DFT results

Task: estimate the LAK on r²SCAN geometries result for an In atom (bonded to 5 O; 3.24 Å from the defect) at interstitial H (charge -1; as a hydroxyl; nearest metals Ga at 2.3 Å, In at 2.8 Å, In at 2.9 Å, In at 3.2 Å and In at 3.3 Å) in amorphous-phase InGaZnO4 (remark: such values missed their lab check, which had only other elements; a learned potential made the glass; it may ionize in a larger cell; metals trap two of the electrons, and in HSE06 such forms are almost never as stable as charge +1).
Answer: ¹¹⁵In quadrupolar coupling constant C_Q 149 MHz